Relaxed structures from a DFT study of interstitial Cu at the perfect basal screw dislocation in GaN (P63mc)

They can include metastable forms and reference structures, such as a clean host or a free molecule. Learned potentials proposed many of the starting structures, and made any amorphous part.

The defect in the dipole's cell (CuGa288N288, charge +2, net moment 1 μB), relaxed in r2SCAN:
577
Lattice="16.6421 -15.5336 1.5917 16.5744 15.5336 -1.592 0 0 12.7345" pbc="T T T"
N 23.26 7.483 -0.683
Ga 10.376 8.056 -0.628
N 12.216 7.436 -0.478
Ga 21.422 8.124 -0.52
N 21.435 10.066 -0.495
Ga 12.235 10.644 -0.481
N 21.402 4.924 -0.43
Ga 12.221 5.486 -0.424
N 17.742 7.463 -0.416
Ga 15.9 8.091 -0.405
N 15.909 10.039 -0.403
Ga 17.745 10.688 -0.397
Ga 21.322 3.007 -0.304
N 15.904 4.86 -0.328
Ga 17.731 5.519 -0.34
N 17.744 12.636 -0.318
Ga 15.91 13.266 -0.29
N 12.202 2.258 -0.198
N 17.723 2.274 -0.172
Ga 15.882 2.913 -0.168
N 15.923 -0.323 0.114
N 21.367 -0.324 0.082
Ga 17.738 0.328 0.076
Ga 12.237 0.314 0.17
N 3.857 2.281 0.216
N 17.768 -2.904 0.304
Ga 15.922 -2.274 0.286
Ga 29.739 2.913 0.251
N 12.245 -2.921 0.385
Ga 21.471 -2.293 0.396
N 10.43 -0.323 0.373
Ga 10.413 -2.265 0.533
Ga 25.629 0.322 0.623
N 25.919 2.274 0.579
Ga 7.606 2.902 0.56
N 7.609 4.852 0.611
N 10.4 -5.496 0.663
Ga 23.314 -4.865 0.674
N 23.313 -2.889 0.676
Ga 26.028 5.519 0.694
N 27.036 -5.526 0.942
Ga 6.702 -4.83 0.94
N 9.434 7.429 0.948
Ga 24.195 8.116 0.893
N 6.694 -2.881 0.967
Ga 24.14 2.963 1.04
N 24.178 4.888 0.971
Ga 9.442 5.475 0.962
Ga 27.084 -2.302 1.102
N 20.5 7.482 1.087
Ga 13.145 8.067 1.121
N 13.158 10.015 1.112
Ga 20.507 10.697 1.115
N 28.898 -2.941 1.22
Ga 4.859 -2.259 1.178
N 9.39 2.247 1.234
N 13.149 4.849 1.189
Ga 20.482 5.547 1.178
N 14.985 7.444 1.187
Ga 18.658 8.109 1.171
N 18.669 10.054 1.185
Ga 14.993 10.667 1.194
Ga 6.646 0.357 1.323
N 20.472 2.288 1.332
N 18.66 4.876 1.254
Ga 14.981 5.496 1.252
N 15.002 12.617 1.289
Ga 18.668 13.275 1.282
N 27.157 -0.378 1.435
N 4.84 -0.31 1.397
N 14.968 2.264 1.438
Ga 13.131 2.904 1.384
Ga 18.63 2.93 1.401
N 32.54 -0.318 1.466
Ga 1.155 0.332 1.489
Ga 28.907 0.331 1.467
N 18.69 -0.315 1.685
Ga 14.992 0.317 1.69
Ga 20.495 0.355 1.679
N 14.988 -13.268 1.754
Ga 18.677 -12.609 1.767
N 13.174 -0.327 1.776
N 28.796 2.272 1.839
Ga 4.792 2.929 1.847
N 18.691 -10.658 1.924
Ga 15.008 -10.031 1.946
N 15.007 -2.914 1.894
Ga 13.167 -2.275 1.949
Ga 18.688 -2.27 1.885
N 13.167 -10.677 2.027
Ga 20.529 -10.021 2.004
N 15 -8.083 2.004
Ga 18.689 -7.441 2.01
N 18.697 -5.487 1.992
Ga 15.004 -4.863 1.993
N 20.533 -2.896 1.984
Ga 9.444 0.319 1.955
N 6.588 2.248 2.03
N 20.53 -8.069 2.093
Ga 13.162 -7.447 2.08
N 13.167 -5.501 2.082
Ga 20.534 -4.86 2.062
Ga 26.976 2.924 2.105
N 9.464 -2.9 2.167
N 24.567 -0.349 2.175
N 26.973 4.86 2.245
Ga 6.658 5.48 2.193
N 9.453 -8.075 2.265
Ga 24.239 -7.468 2.301
N 24.255 -5.508 2.273
Ga 9.472 -4.846 2.267
Ga 24.32 -2.294 2.277
N 7.632 -5.473 2.513
Ga 26.105 -4.908 2.524
Ga 7.642 -2.246 2.549
N 23.264 7.467 2.504
N 26.12 -2.967 2.627
N 10.387 4.843 2.593
Ga 23.256 5.527 2.585
Ga 10.377 8.048 2.554
N 23.202 2.262 2.697
N 12.217 7.43 2.705
Ga 21.428 8.117 2.666
N 21.437 10.061 2.69
Ga 12.237 10.633 2.7
N 3.929 -2.89 2.77
Ga 29.816 -2.282 2.841
N 7.689 -0.304 2.762
Ga 10.374 2.9 2.825
N 21.422 4.889 2.757
Ga 12.221 5.482 2.759
Ga 17.734 5.512 2.843
N 17.744 7.458 2.768
Ga 15.903 8.086 2.779
N 15.915 10.033 2.782
Ga 17.75 10.684 2.788
Ga 21.391 2.949 2.894
N 15.905 4.858 2.856
N 17.755 12.632 2.868
Ga 15.923 13.262 2.896
N 29.835 -0.331 3.032
Ga 3.907 0.347 3.037
N 12.202 2.257 2.985
N 17.723 2.271 3.01
Ga 15.884 2.911 3.014
N 2.084 -0.31 3.055
Ga 26.182 0.276 3.127
Ga 31.648 0.322 3.092
N 17.753 -13.256 3.337
N 15.928 -0.324 3.296
N 21.482 -0.317 3.295
Ga 17.746 0.325 3.253
Ga 23.269 0.377 3.299
Ga 15.925 -12.618 3.358
Ga 12.236 0.313 3.352
N 3.858 2.281 3.401
Ga 29.753 2.913 3.434
N 15.93 -10.67 3.522
Ga 17.768 -10.025 3.522
N 17.768 -2.905 3.484
Ga 15.924 -2.274 3.468
N 21.457 -10.654 3.597
Ga 12.243 -10.032 3.644
N 17.766 -8.075 3.596
Ga 15.925 -7.445 3.594
N 15.93 -5.495 3.586
Ga 17.766 -4.859 3.573
N 12.245 -2.92 3.569
Ga 21.478 -2.283 3.569
N 10.429 -0.323 3.557
N 12.231 -8.087 3.68
Ga 21.462 -7.45 3.698
N 21.471 -5.49 3.668
Ga 12.242 -4.864 3.679
Ga 10.413 -2.265 3.717
N 26.022 2.217 3.693
Ga 7.605 2.902 3.745
Ga 10.395 -7.438 3.838
N 10.402 -5.493 3.848
Ga 23.312 -4.871 3.835
N 23.31 -2.905 3.813
N 7.608 4.853 3.797
N 23.298 -8.098 3.868
Ga 26.046 5.507 3.868
N 27.037 -5.536 4.124
Ga 6.701 -4.828 4.127
Ga 9.442 5.475 4.146
N 9.432 7.43 4.133
Ga 24.201 8.11 4.074
N 6.693 -2.879 4.152
Ga 24.221 2.917 4.187
N 24.21 4.857 4.154
Ga 27.074 -2.342 4.255
N 20.502 7.471 4.268
Ga 13.146 8.061 4.303
N 13.162 10.007 4.294
Ga 20.508 10.694 4.299
N 28.899 -2.953 4.403
Ga 4.858 -2.258 4.364
N 9.39 2.248 4.419
N 13.148 4.85 4.374
N 18.662 4.872 4.438
Ga 14.98 5.494 4.435
Ga 20.49 5.531 4.351
N 14.986 7.441 4.37
Ga 18.661 8.104 4.354
N 18.671 10.049 4.371
Ga 14.997 10.661 4.376
N 27.168 -0.409 4.539
Ga 6.645 0.357 4.507
N 20.469 2.275 4.513
N 15.01 12.609 4.471
Ga 18.67 13.274 4.47
N 4.839 -0.31 4.582
N 14.966 2.263 4.619
Ga 13.13 2.904 4.567
Ga 18.634 2.926 4.579
N 32.568 -0.322 4.662
Ga 1.172 0.333 4.678
Ga 28.941 0.301 4.659
Ga 20.498 0.34 4.833
N 15.006 -13.264 4.941
N 18.69 -0.32 4.863
Ga 14.991 0.316 4.868
Ga 18.678 -12.608 4.95
N 13.173 -0.328 4.959
N 28.825 2.246 5.024
Ga 4.792 2.93 5.032
N 18.691 -10.658 5.108
Ga 15.011 -10.032 5.129
N 15.008 -2.915 5.077
Ga 13.168 -2.275 5.133
Ga 18.688 -2.275 5.064
N 24.363 -0.339 5.137
Ga 9.443 0.32 5.139
N 13.171 -10.678 5.211
Ga 20.529 -10.023 5.188
N 15.002 -8.084 5.188
Ga 18.689 -7.442 5.194
N 18.695 -5.489 5.174
Ga 15.005 -4.864 5.176
Ga 20.533 -4.863 5.24
N 20.533 -2.901 5.16
N 6.588 2.249 5.215
N 20.53 -8.071 5.276
Ga 13.163 -7.45 5.263
N 13.168 -5.503 5.265
Ga 27.01 2.906 5.251
N 9.46 -8.083 5.447
N 24.241 -5.521 5.445
N 9.464 -2.9 5.351
Ga 24.269 -2.29 5.406
N 26.985 4.842 5.421
Ga 6.659 5.484 5.38
Ga 24.234 -7.477 5.48
Ga 9.473 -4.845 5.451
N 7.634 -5.478 5.695
Ga 26.083 -4.923 5.687
Ga 7.643 -2.245 5.734
N 23.268 7.459 5.681
Ga 10.372 8.058 5.737
N 26.072 -2.978 5.766
N 10.386 4.846 5.778
Ga 23.265 5.517 5.75
Ga 21.43 8.113 5.844
N 7.688 -0.304 5.946
N 23.197 2.266 5.865
N 21.425 4.889 5.939
Ga 12.219 5.486 5.943
N 12.213 7.438 5.89
N 21.439 10.057 5.873
Ga 12.242 10.618 5.881
N 3.93 -2.892 5.956
Ga 29.827 -2.298 6.019
Ga 26.076 0.294 5.985
Ga 10.373 2.902 6.009
N 15.903 4.858 6.039
Ga 17.731 5.513 6.022
N 17.742 7.458 5.951
Ga 15.902 8.086 5.963
N 15.912 10.033 5.969
Ga 17.748 10.684 5.971
Ga 21.385 2.952 6.062
N 17.749 12.632 6.053
Ga 15.915 13.261 6.084
N 2.087 -0.311 6.249
N 29.862 -0.349 6.216
Ga 3.909 0.347 6.226
N 12.201 2.258 6.169
N 17.718 2.269 6.188
Ga 15.88 2.911 6.195
Ga 31.664 0.32 6.277
Ga 17.735 0.324 6.423
Ga 23.204 0.375 6.393
N 17.76 -13.255 6.524
Ga 15.931 -12.616 6.546
N 15.921 -0.325 6.476
N 21.435 -0.321 6.49
Ga 12.235 0.314 6.535
N 3.86 2.282 6.587
Ga 29.753 2.904 6.622
N 15.931 -10.669 6.709
Ga 17.77 -10.025 6.708
N 17.771 -2.907 6.668
Ga 15.925 -2.276 6.652
N 10.428 -0.323 6.74
N 21.457 -10.652 6.782
Ga 12.251 -10.037 6.828
N 17.767 -8.074 6.781
Ga 15.925 -7.447 6.779
N 15.931 -5.497 6.77
Ga 17.768 -4.861 6.757
N 12.245 -2.921 6.752
Ga 21.456 -2.289 6.75
N 25.998 2.188 6.831
N 12.234 -8.091 6.864
Ga 21.458 -7.452 6.883
N 21.461 -5.494 6.853
Ga 12.242 -4.866 6.862
Ga 10.413 -2.265 6.9
Ga 7.606 2.905 6.93
Ga 10.398 -7.442 7.021
N 10.402 -5.496 7.03
Ga 23.3 -4.886 7.006
N 23.286 -2.924 6.97
N 7.609 4.856 6.981
Ga 26.053 5.5 7.045
N 23.298 -8.091 7.057
Ga 24.204 8.108 7.25
N 27.025 -5.517 7.304
Ga 6.703 -4.83 7.309
N 6.694 -2.881 7.336
Ga 27.078 -2.414 7.341
Ga 24.225 2.942 7.321
N 24.211 4.872 7.33
Ga 9.441 5.482 7.33
N 9.429 7.44 7.316
N 27.16 -0.465 7.39
N 20.5 7.478 7.448
Ga 4.86 -2.259 7.548
Ga 20.482 5.541 7.523
Ga 13.142 8.066 7.491
Ga 18.658 8.107 7.535
N 13.153 10.014 7.486
Ga 20.508 10.695 7.48
N 28.9 -2.972 7.574
N 9.39 2.248 7.603
N 13.146 4.853 7.558
N 18.657 4.877 7.619
Ga 14.978 5.496 7.618
N 14.982 7.444 7.554
N 18.67 10.052 7.554
Ga 14.989 10.665 7.561
Ga 6.647 0.358 7.691
N 20.454 2.285 7.691
N 14.987 12.616 7.655
Ga 18.668 13.275 7.653
N 4.842 -0.31 7.768
Ga 28.909 0.289 7.793
N 14.963 2.264 7.802
Ga 13.127 2.906 7.75
Ga 18.616 2.934 7.756
N 32.556 -0.324 7.859
Ga 1.165 0.332 7.87
N 18.658 -0.323 8.048
Ga 14.985 0.316 8.05
Ga 20.438 0.354 7.994
N 15.008 -13.267 8.128
Ga 18.679 -12.608 8.138
N 13.169 -0.328 8.141
N 28.793 2.225 8.202
Ga 4.794 2.932 8.217
N 18.691 -10.658 8.295
Ga 15.01 -10.035 8.316
N 15.006 -2.916 8.26
Ga 13.167 -2.276 8.316
Ga 18.684 -2.279 8.253
N 24.279 -0.4 8.258
Ga 9.444 0.321 8.323
N 13.17 -10.687 8.399
Ga 20.53 -10.021 8.374
N 15.001 -8.086 8.372
Ga 13.162 -7.453 8.449
Ga 18.689 -7.441 8.379
N 13.167 -5.506 8.45
N 18.698 -5.486 8.36
Ga 15.004 -4.866 8.36
Ga 20.535 -4.86 8.429
N 20.539 -2.893 8.359
N 6.59 2.25 8.399
Ga 26.972 2.859 8.429
N 20.53 -8.068 8.465
N 9.465 -2.901 8.534
N 9.463 -8.089 8.628
N 24.238 -5.488 8.638
Ga 9.474 -4.846 8.633
Ga 24.207 -2.361 8.58
N 26.972 4.815 8.602
Ga 6.66 5.49 8.563
Ga 24.234 -7.458 8.668
Ga 26.091 -0.151 8.832
N 7.636 -5.48 8.877
Ga 26.085 -4.892 8.876
N 26.07 -2.909 8.934
Ga 7.644 -2.246 8.917
Ga 23.253 5.541 8.92
N 23.264 7.475 8.859
Ga 10.37 8.067 8.92
N 23.183 2.356 9.007
N 10.386 4.848 8.96
Ga 21.426 8.121 9.025
N 3.929 -2.891 9.138
N 7.69 -0.304 9.129
N 21.411 4.916 9.12
Ga 12.218 5.489 9.128
N 12.209 7.441 9.074
N 17.741 7.463 9.134
Ga 15.899 8.09 9.146
N 21.438 10.063 9.055
Ga 12.227 10.643 9.066
Ga 29.797 -2.294 9.201
Ga 10.374 2.904 9.193
Ga 21.339 2.995 9.235
N 15.901 4.861 9.222
Ga 17.727 5.519 9.205
N 15.909 10.039 9.151
Ga 17.745 10.687 9.153
N 17.742 12.635 9.234
Ga 23.077 0.499 9.326
Ga 15.908 13.264 9.262
N 2.086 -0.311 9.434
N 29.787 -0.343 9.391
Ga 3.908 0.347 9.409
N 12.202 2.259 9.353
N 17.712 2.274 9.372
Ga 15.874 2.915 9.379
Ga 31.617 0.317 9.46
Ga 17.714 0.329 9.609
N 17.756 -13.256 9.71
Ga 15.926 -12.619 9.735
N 15.908 -0.326 9.659
N 21.419 -0.299 9.665
Ga 12.237 0.314 9.72
Ga 15.92 -2.276 9.835
N 3.859 2.282 9.77
Ga 29.725 2.902 9.806
N 15.929 -10.671 9.895
Ga 17.768 -10.025 9.892
Ga 17.765 -4.862 9.941
N 12.245 -2.921 9.936
N 17.766 -2.908 9.853
N 10.43 -0.323 9.924
N 21.46 -10.65 9.967
Ga 12.238 -10.048 10.011
N 12.229 -8.099 10.048
N 17.766 -8.074 9.965
Ga 15.924 -7.448 9.963
N 15.929 -5.498 9.954
N 21.474 -5.481 10.04
Ga 12.242 -4.866 10.045
Ga 21.468 -2.277 9.953
Ga 21.463 -7.444 10.068
Ga 10.414 -2.265 10.084
N 25.975 2.394 10.111
Ga 7.607 2.905 10.112
N 23.301 -8.083 10.241
Ga 10.396 -7.443 10.204
N 10.402 -5.497 10.214
Ga 23.311 -4.861 10.221
N 23.317 -2.87 10.22
N 7.61 4.856 10.163
Ga 26.049 5.494 10.229
Ga 24.201 8.106 10.436
N 27.019 -5.505 10.484
Ga 6.703 -4.832 10.491
N 6.694 -2.882 10.518
N 27.054 -0.399 10.485
Ga 24.14 3.027 10.534
N 24.181 4.928 10.518
Ga 9.441 5.483 10.513
N 9.432 7.441 10.499
Ga 27.031 -2.346 10.604
N 20.498 7.489 10.633
Ga 4.86 -2.259 10.73
N 13.148 4.852 10.74
Ga 20.475 5.557 10.712
N 14.981 7.447 10.737
Ga 13.141 8.073 10.673
Ga 18.655 8.113 10.72
N 13.15 10.023 10.661
N 18.667 10.056 10.736
Ga 14.987 10.671 10.744
Ga 20.506 10.697 10.663
N 28.865 -2.935 10.763
N 9.39 2.248 10.786
N 18.653 4.883 10.802
Ga 14.979 5.499 10.803
N 14.984 12.622 10.835
Ga 18.666 13.276 10.834
Ga 6.647 0.358 10.874
Cu 25.513 0.758 10.897
N 20.448 2.299 10.871
Ga 13.13 2.906 10.935
Ga 18.606 2.942 10.941
N 4.842 -0.311 10.95
N 32.539 -0.32 11.029
Ga 1.153 0.332 11.047
Ga 28.814 0.322 10.984
N 14.967 2.265 10.989
N 18.642 -0.323 11.222
Ga 14.989 0.317 11.24
Ga 20.408 0.368 11.177
N 14.983 -13.269 11.31
Ga 18.679 -12.608 11.322
N 13.172 -0.327 11.327
N 15.006 -2.914 11.446
Ga 18.68 -2.278 11.436
N 28.764 2.25 11.396
Ga 4.793 2.931 11.399
N 18.692 -10.657 11.478
Ga 15.003 -10.036 11.498
N 18.697 -5.486 11.544
Ga 15.003 -4.864 11.544
N 20.533 -2.896 11.538
Ga 13.167 -2.275 11.5
Ga 9.444 0.32 11.507
N 13.159 -10.688 11.584
Ga 20.53 -10.018 11.557
N 14.998 -8.087 11.556
N 20.531 -8.066 11.646
Ga 13.16 -7.451 11.629
Ga 18.689 -7.441 11.563
N 13.167 -5.505 11.632
Ga 20.534 -4.861 11.613
N 6.589 2.249 11.581
N 9.465 -2.901 11.717
Ga 26.971 2.938 11.701
Ga 6.66 5.487 11.745
N 9.461 -8.092 11.81
N 24.252 -5.485 11.83
Ga 9.473 -4.847 11.817
N 26.969 4.868 11.818
Ga 24.238 -7.455 11.855
Ga 24.303 -2.332 11.856
N 24.483 -0.401 11.918
N 7.635 -5.48 12.061
Ga 26.107 -4.895 12.083
Ga 7.644 -2.246 12.1
N 10.388 4.846 12.142
Ga 23.242 5.552 12.132
N 26.123 -2.936 12.183
N 23.155 2.358 12.2
N 3.927 -2.889 12.32
N 7.69 -0.304 12.312
Ga 29.795 -2.28 12.385
Ga 10.374 2.902 12.375
Ga 22.978 0.502 12.496
N 2.082 -0.31 12.609
N 29.763 -0.326 12.551
Ga 3.905 0.346 12.589
Ga 31.606 0.319 12.63
N 17.75 -13.256 12.89
Ga 15.92 -12.619 12.911
N 15.927 -10.671 13.075
N 21.459 -10.651 13.149
Ga 17.766 -10.025 13.074
N 17.765 -8.074 13.148
Ga 15.924 -7.446 13.145
N 15.93 -5.496 13.137
Ga 17.766 -4.859 13.126
Ga 12.241 -10.028 13.2
N 12.23 -8.085 13.232
N 21.473 -5.483 13.223
Ga 12.241 -4.866 13.229
Ga 21.463 -7.445 13.251
N 23.301 -8.089 13.422
Ga 10.392 -7.442 13.387
